{"compound": "N2O adsorbed on the (111) surface of rhodium precovered with 1.3 hfac per nm²", "system": "1.57 nm² cell, hfac: hexafluoroacetylacetonate", "method": "r2SCAN+rVV10//rev-vdW-DF2", "remark": "the same calculation in rev-vdW-DF2 missed its lab check on clean surfaces; the slab's lower magnetic state isn't used; the clean surface's cell may differ in width", "shift in adsorption energy vs. the clean surface (positive if weaker) [eV]": 0.12}
{"compound": "Al(CH3)2Cl adsorbed on the Al-terminated Al3Ta(110) surface pre-covered by 7.2 Br nm⁻²", "system": "supercell area of 1.4 nm²", "method": "r2SCAN+rVV10//rev-vdW-DF2", "remark": "the same calculation in rev-vdW-DF2 missed its lab check on clean surfaces; the surface itself rearranges; the layer rearranges into a lower form than its reference; may include a further rebuilding of the surface; it binds differently on the clean surface", "shift in adsorption energy vs. the clean surface (positive if weaker) [eV]": 1.08}
{"compound": "SiH2I2* on Si-terminated C54-TiSi2(111) with 4.4 preadsorbed CH3CH(CH3)O* per nm²", "system": "supercell area of 1.36 nm²", "method": "RPBE//rev-vdW-DF2", "remark": "the same calculation in rev-vdW-DF2 missed its lab check on clean surfaces; the surface itself rearranges; the layer rearranges into a lower form than its reference; an adsorbed state may be short-lived; a pose with a barely broken bond is lower; it may split as it lands; the search may have missed a lower arrangement of the layer; it binds differently on the clean surface", "shift in adsorption energy vs. the clean surface (positive if weaker) [eV]": -0.15}
{"compound": "O2* on Ir(111) with C5H5 preadsorbed at 1.2 nm⁻²", "system": "supercell area of 1.61 nm²", "method": "rev-vdW-DF2", "remark": "this method missed its lab check on clean surfaces; the clean surface's cell may differ in width", "shift in adsorption energy vs. the clean surface (positive if weaker) [eV]": -0.02}
{"compound": "Si2H6 on diazabutadiene-precovered (0.7 iPr-dad nm⁻²) Si-terminated CoSi2(111)", "system": "1.49 nm² cell, iPr-dad: 1,4-diisopropyl-1,4-diazabutadiene", "method": "optB88-vdW//rev-vdW-DF2", "remark": "the same calculation in rev-vdW-DF2 missed its lab check on clean surfaces; the clean surface's cell may differ in width", "shift in adsorption energy vs. the clean surface (positive if weaker) [eV]": -0.15}
{"compound": "CH3 adsorbed on Si-terminated tetragonal MoSi2(112) precovered with 3.6 (Cp) per nm²", "system": "1.65 nm² cell", "method": "r2SCAN+rVV10//rev-vdW-DF2", "remark": "the same calculation in rev-vdW-DF2 missed its lab check on clean surfaces; the search may have missed a lower arrangement of the layer; the clean surface's cell may differ in width", "shift in adsorption energy vs. the clean surface (positive if weaker) [eV]": 0.58}
{"compound": "Ru(Me-amd)2(CO)2 adsorbed on Ru(0001) precovered with 5.0 CH3 per nm²", "system": "1.59 nm² cell, Me-amd: N,N'-dimethylacetamidinate", "method": "r2SCAN+rVV10//rev-vdW-DF2", "remark": "the same calculation in rev-vdW-DF2 missed its lab check on clean surfaces; it binds differently on the clean surface", "shift in adsorption energy vs. the clean surface (positive if weaker) [eV]": 2.89}
{"compound": "Sc(Me-amd)3 adsorbed on Al/Sc-terminated Al3Sc(111) precovered with 6.9 H per nm²", "system": "2.03 nm² cell, Me-amd: N,N'-dimethylacetamidinate", "method": "optB88-vdW//rev-vdW-DF2", "remark": "the same calculation in rev-vdW-DF2 missed its lab check on clean surfaces; the search may have missed a lower arrangement of the layer; it binds differently on the clean surface", "shift in adsorption energy vs. the clean surface (positive if weaker) [eV]": 0.58}
{"compound": "SiH2I2 on Ni-terminated δ-Ni2Si(100) (b < a < c setting) with 13.4 Si nm⁻² preadsorbed", "system": "supercell area of 1.05 nm²", "method": "rev-vdW-DF2", "remark": "this method missed its lab check on clean surfaces; an adsorbate has partly split; an adsorbed state may be short-lived; it may split as it lands; it binds differently on the clean surface", "shift in adsorption energy vs. the clean surface (positive if weaker) [eV]": 2.00}
{"compound": "Al(CH3)2Cl adsorbed on Al-terminated γ-TiAl(110) precovered with 8.8 CH3 per nm²", "system": "supercell area of 1.37 nm²", "method": "r2SCAN+rVV10//rev-vdW-DF2", "remark": "the same calculation in rev-vdW-DF2 missed its lab check on clean surfaces; the surface itself rearranges; the layer rearranges into a lower form than its reference; an adsorbed state may be short-lived; the layer has a lower arrangement that the search missed; the search may have missed a lower arrangement of the layer; may include a further rebuilding of the surface; the layer is metastable; the slab's lower magnetic state isn't used; it binds differently on the clean surface", "shift in adsorption energy vs. the clean surface (positive if weaker) [eV]": 0.94}
{"compound": "SiH3SiH2 adsorbed on the Si-terminated Mo3Si(110) surface pre-covered by 17.7 F nm⁻²", "system": "supercell area of 1.35 nm²", "method": "rev-vdW-DF2", "remark": "this method missed its lab check on clean surfaces; the surface itself rearranges; the layer rearranges into a higher form than its reference, and a lower one may exist; an adsorbed state may be short-lived; an adsorbate has partly split", "shift in adsorption energy vs. the clean surface (positive if weaker) [eV]": 3.39}
{"compound": "Ni(EtCp)2 adsorbed on Ni/Si-terminated NiSi(111) precovered with 7.8 Ni per nm²", "system": "supercell area of 1.54 nm²", "method": "optB88-vdW//rev-vdW-DF2", "remark": "the same calculation in rev-vdW-DF2 missed its lab check on clean surfaces; an adsorbate's ring lies on the surface, and has nearly left its metal; it binds differently on the clean surface", "shift in adsorption energy vs. the clean surface (positive if weaker) [eV]": -0.49}
{"compound": "Pt(CH3)2(CO)2 on PtSi(011) (axes b < a < c), Si termination, precovered with 5.7 Cl per nm²", "system": "supercell area of 1.58 nm²", "method": "r2SCAN+rVV10//rev-vdW-DF2", "remark": "the same calculation in rev-vdW-DF2 missed its lab check on clean surfaces; the surface itself rearranges; it may split as it lands; it binds differently on the clean surface", "shift in adsorption energy vs. the clean surface (positive if weaker) [eV]": 1.18}
{"compound": "MoO2Cl2 adsorbed on Mo(321) precovered with 12.6 NH per nm²", "system": "1.11 nm² cell", "method": "RPBE//rev-vdW-DF2", "remark": "the same calculation in rev-vdW-DF2 missed its lab check on clean surfaces; a bond is so stretched that an adsorbate may be little more than its pieces; it may split as it lands; an adsorbed state may be short-lived", "shift in adsorption energy vs. the clean surface (positive if weaker) [eV]": 2.39}
{"compound": "Al(CH3CH(CH2)CH3)3 adsorbed on Al-terminated RuAl(100) precovered with 1.9 tmm per nm²", "system": "1.61 nm² cell, tmm: trimethylenemethane", "method": "r2SCAN+rVV10//rev-vdW-DF2", "remark": "the same calculation in rev-vdW-DF2 missed its lab check on clean surfaces; it binds differently on the clean surface", "shift in adsorption energy vs. the clean surface (positive if weaker) [eV]": 0.87}
{"compound": "atomic H adsorbed on Co/Si-terminated CoSi(100) precovered with 2.6 acac per nm²", "system": "1.56 nm² cell, acac: acetylacetonate", "method": "RPBE//rev-vdW-DF2", "remark": "the same calculation in rev-vdW-DF2 missed its lab check on clean surfaces; the clean surface's cell may differ in width", "shift in adsorption energy vs. the clean surface (positive if weaker) [eV]": 0.13}